With r2SCAN, we obtain for Ba3SrSi8O8N8 (P1) a principal EFG component V_zz at the Sr site of 8.58 ×10²¹ V/m², a (V_xx − V_yy)/V_zz at the Sr site of 0.46, an absolute value of eQV_zz/h at the strontium nucleus of 63.3 MHz and a highest Sr NQR frequency of 10.4 MHz. With r2SCAN, we obtain for CaPdF6 (P-31c) a principal EFG component V_zz at the Ca site of -0.97 ×10²¹ V/m², a (V_xx − V_yy)/V_zz at the Ca site of 0.00, an absolute value of eQV_zz/h at the calcium nucleus of 0.959 MHz, a highest Ca NQR frequency of 0.206 MHz, a principal EFG component V_zz at the F site of 21.8 ×10²¹ V/m² and a (V_xx − V_yy)/V_zz at the F site of 0.08. Calculations on TiMnGa4 (P4/mmm) with r2SCAN yield a principal EFG component V_zz at the Ti site of -6.70 ×10²¹ V/m², a (V_xx − V_yy)/V_zz at the Ti site of 0.00, an absolute value of eQV_zz/h at the titanium nucleus of 40.0 MHz, a highest Ti NQR frequency of 8.57 MHz, a principal EFG component V_zz at the Mn site of -6.09 ×10²¹ V/m² and a (V_xx − V_yy)/V_zz at the Mn site of 0.00. Calculations on KMgRuCl6 (P312) with r2SCAN+rVV10 yield a principal EFG component V_zz at the Cl site of 14.1 ×10²¹ V/m², a (V_xx − V_yy)/V_zz at the Cl site of 0.62, an absolute value of eQV_zz/h at the chlorine nucleus of 27.9 MHz and a highest Cl NQR frequency of 14.9 MHz. Calculations on C8H16Cu4I4S4 (P4/n) with r2SCAN+rVV10 yield a principal EFG component V_zz at the Cu site of -4.32 ×10²¹ V/m², a (V_xx − V_yy)/V_zz at the Cu site of 0.97, an absolute value of eQV_zz/h at the copper nucleus of 23.0 MHz, a highest Cu NQR frequency of 13.2 MHz, a principal EFG component V_zz at the S site of -21.9 ×10²¹ V/m² and a (V_xx − V_yy)/V_zz at the S site of 0.65. With r2SCAN, we obtain for V2Mn3Ga (Cmmm) a principal EFG component V_zz at the V site of -0.77 ×10²¹ V/m², a (V_xx − V_yy)/V_zz at the V site of 0.56, an absolute value of eQV_zz/h at the vanadium nucleus of 0.972 MHz, a highest V NQR frequency of 0.201 MHz, a principal EFG component V_zz at the Ga site of 3.99 ×10²¹ V/m² and a (V_xx − V_yy)/V_zz at the Ga site of 0.27. Calculations on SrCaAgAu (Amm2) with r2SCAN yield a principal EFG component V_zz at the Sr site of 0.78 ×10²¹ V/m², a (V_xx − V_yy)/V_zz at the Sr site of 0.45, an absolute value of eQV_zz/h at the strontium nucleus of 5.76 MHz, a highest Sr NQR frequency of 0.944 MHz, a principal EFG component V_zz at the Ca site of 1.00 ×10²¹ V/m² and a (V_xx − V_yy)/V_zz at the Ca site of 0.16. With r2SCAN, we obtain for NiPt (I41/amd) a principal EFG component V_zz at the Ni site of -1.02 ×10²¹ V/m², a (V_xx − V_yy)/V_zz at the Ni site of 0.00, an absolute value of eQV_zz/h at the nickel nucleus of 3.98 MHz and a highest Ni NQR frequency of 1.99 MHz.